Calculated properties

r2SCAN+rVV10 run on freestanding (111)-oriented ZrO2 thin film 6 cation layers thick, cut from the ferroelectric orthorhombic Pca2_1 phase, polar axis c, 1 OH⁻ on the positive face and 1 H⁺ on the negative face, with 2 La for Zr and 1 O vacancy per 46 Å² cell, dopants in the outermost cation layer at the positive face (remark: this method missed its lab check; the doped film is only metastable with the dopants in the middle) finished: La segregation energy with respect to the middle of the slab (negative values favour segregation) = -1.445 eV per La